Formula  Space group  System  Theory  Remark  Surface energy σ [J m⁻²]  experimental value
Pb5S3Se2  R-3m  (11-20) surface, 6.3 Å film  MACE-MPA-0 (machine-learned potential)  -  0.42  -
beta-NOTa  P2₁/c  (010) face, 7.6 Å thick film  DFT-PBE  -  2.94  -
HgLi₃  Fm3̄m  (110) face, 9.2 Å thick film  PET-OMAD-S (machine-learned potential)  -  0.55  -
La2BiO2  I4/mmm  (100) surface, 6.1 Å film  SevenNet-l3i5 (machine-learned potential)  -  0.70  -
silica (SiO₂)  Pna2₁  (010) face, 10.6 Å thick film  DFT-PBE  doubtful: it includes the strain energy of another functional's geometry  1.82  SiO2 (amorphous): mean surface energy 0.27 J/m² (surface enthalpy)
B20 GaPt  -  (001) face, 9.9 Å thick film  DFT-PBE  -  0.99  -
As₃GaIn₂  I4̄m2  (100) face, 6.3 Å thick film  MACE-MPA-0+D3(BJ) (machine-learned potential)  -  0.71  -
nickel monosilicide (NiSi)  Pmmn  (001) face, 9.4 Å thick film  PET-OMat-S (machine-learned potential)  -  1.90  -
InPtSn  Pmmn  (010) face, 6.8 Å thick film  MACE-MPA-0 (machine-learned potential)  -  0.68  -
ThCr2Si2-type Co₂P₂Sr  -  (101) face, 7.1 Å thick film  DFT-PBEsol  -  1.28  -
NiSi₂Ti  Pmn2₁  (100) face, 5.7 Å thick film  PET-OMat-S (machine-learned potential)  -  1.40  -
CaLa₅  C2/m  (010) face, 7.5 Å thick film  BLYP  doubtful: it includes the strain energy of another functional's geometry  0.56  -